Computed values

- interstitial H near the interface of amorphous SiO2 on amorphous InGaZnO4 (model 2), 4.0 Å into the amorphous SiO2 from interface 2, bonded to 1 O at charge +1, bonded to 1 Si at charge -1: HISS (remark: one site in one model; one charge is only metastable; its depth differs with its charge; the same calculation in HSE06 missed its lab check) (+1/0) charge transition level above the a-InGaZnO₄ VBM 6.15 eV, (+1/-1) charge transition level above the a-InGaZnO₄ VBM 4.64 eV
- V_O defect in the interface region of a-Al₂O₃ on a-InGaZnO₄, 5.1 Å into the amorphous Al2O3 from interface 2: r²SCAN (remark: one site in one model; one charge is only metastable; the same calculation in HSE06 missed its lab check) (+1/0) charge transition level above the a-InGaZnO₄ VBM 2.29 eV
- an O vacancy near the interface of amorphous HfO2 on amorphous InGaZnO4, 0.0 Å into the amorphous HfO2 from interface 1, at a site bonded to 2 Hf + 1 In + 1 Zn: HISS (remark: one site in one model; one charge is only metastable; includes a wider rearrangement of the stack; not converged with the cell's size; a lower structure may be missing; the same calculation in HSE06 missed its lab check) (+2/+1) charge transition level above the a-InGaZnO₄ VBM 4.88 eV, (+2/0) charge transition level above the a-InGaZnO₄ VBM 4.09 eV